{"formula": "film of Fm-3m Pt(110) on P4_2/nmc Nb4O5(100)", "xc": "r²SCAN+rVV10", "ideal work of separation (W_sep) [J/m2]": 5.22, "shortest interatomic distance across the interface [Å]": 2.53, "ΔΦ (Pt relative to Nb4O5) [eV]": 1.25}
{"formula": "film of Fm-3m ZrN(100) on Fm-3m Ni(100)", "xc": "r²SCAN+rVV10", "ideal work of separation (W_sep) [J/m2]": 3.04, "shortest interatomic distance across the interface [Å]": 2.04, "ΔΦ (ZrN relative to Ni) [eV]": -2.94}
{"formula": "film of I4_1/amd Sn(110) on I4/mmm WSi2(001), lattice match 3", "xc": "r²SCAN+rVV10", "ideal work of separation (W_sep) [J/m2]": 1.92, "shortest interatomic distance across the interface [Å]": 2.58, "ΔΦ (Sn relative to WSi2) [eV]": -0.0797}
{"formula": "film of Cu(111) on corundum-type Ga2O3(11−20)", "xc": "r²SCAN+rVV10", "remark": "this method failed a lab check: a work of adhesion's change between two substrates", "separation work [J/m2]": 1.33, "work of adhesion (capped at twice the metal surface energy) [J/m2]": 1.33, "Young–Dupré contact angle [degrees]": 106}
{"formula": "Fm-3m TiN(100) on R-3 CaPdF6(01-12)", "xc": "r²SCAN+rVV10", "remark": "this method failed a lab check: work of separation", "ideal work of separation (W_sep) [J/m2]": 3.73}
{"formula": "film of R-3m PdCoO2(01-15) on Fddd TiSi2(010)", "xc": "r²SCAN+rVV10", "ideal work of separation (W_sep) [J/m2]": 3.54, "shortest interatomic distance across the interface [Å]": 1.70, "ΔΦ (PdCoO2 relative to TiSi2) [eV]": -0.0523}
{"formula": "film of Pm-3m YZn(111) on P6_3/mmc Cr2AlC(0001)", "xc": "r²SCAN+rVV10", "ideal work of separation (W_sep) [J/m2]": 3.88, "shortest interatomic distance across the interface [Å]": 2.58, "ΔΦ (YZn relative to Cr2AlC) [eV]": -0.765}
{"formula": "film of Pnma LaGaO3(001) on R-3m NaInS2(10-14), lattice match 2", "xc": "r²SCAN+rVV10", "ideal work of separation (W_sep) [J/m2]": 0.835, "shortest interatomic distance across the interface [Å]": 2.15, "interface dipole Δ [eV]": -0.345}